First-principles data

| Compound | Space group | Functional | Remark | Result |
|---|---|---|---|---|
| orthorhombic FeCo₃B₂ | Fmm2 | PBEsol | doubtful: the cell and its end members may not have kept one structure | mixing energy relative to Fe₂B and Co₂B in the I4/mcm structure 2.211 meV atom⁻¹ |
| rhombohedral Li₄BaSb₂ | R3̄m | SCAN+rVV10 | - | ΔEf -0.9 eV atom⁻¹ |